First-principles data

Task: estimate the SevenNet-l3i5 (machine-learned potential) result for TiV3Co2Pd2Si4 (space group Pm).
Answer: Hill-averaged shear modulus G_H 62.22 GPa, VRH-averaged elastic modulus E 167.7 GPa, maximum phonon frequency at Γ (simulation cell) 398.1 cm⁻¹, energy of mixing ΔE_mix (reference states: TiV3Co4Si4 and TiV3Pd4Si4, both in space group Pm) 16.85 meV per atom, isotropic Poisson ratio (VRH) 0.347 and longitudinal sound velocity v_l (polycrystalline) 6.295 km/s

Q: What does PBE+D3(BJ) give for a 2D sheet of Janus SSeSn (space group P3m1, No. 156) (3 layers) (remark: doubtful)?
A: The E_vac − E_VBM is 5.67 eV.

Q: What does PBEsol give for a sheet of TaAsBr (space group R3m) (2 layers) (remark: doubtful)?
A: The work function Φ is 3.80 eV.

Q: What does PBE give for Zr substituting for Ti in Ti2CN (space group R-3m) (7.14% Zr)?
A: The lattice parameter a is 3.053 Å, the cell parameter along the c axis is 15.01 Å, the average distance from the dopant site to its 6 nearest neighbors is 2.223 Å and the atomic volume change ΔΩ/Ω_0 is 2.210 %.